At the HSE06 on r2SCAN+rVV10 geometries level, layered hexagonal AlN doped with 8.33 cat% B, held flat (in-plane lattice fixed to that of wurtzite (0001) at +3% biaxial strain, one Al44B4N48 special quasirandom structure) (remark: not checked against measurements) shows a ΔE_v (E_v minus that of the wurtzite film, anion-referenced) of 0.96 eV and a conduction-band edge referenced to that of the wurtzite film, with anion-site alignment of 0.41 eV.